an O vacancy in amorphous In-Zn oxide (In:Zn = 1:3), mean over 3 sites with 4 Zn around the O site by HSE06 (remark: a learned potential made the glass; not checked against measurements; the RPA puts such levels lower in energy; leaves out sites that trap nothing; some of its traps are shallow in r2SCAN, and may ionise in a larger cell) => E_CBM - E(+2/0) -0.08 eV, +2/0 defect level depth below the conduction band edge (positive = below EC), after any hop to a lower-energy site in each charge state -0.62 eV, +2/0 charge transition level below the conduction-band edge, without any site change between charge states -0.08 eV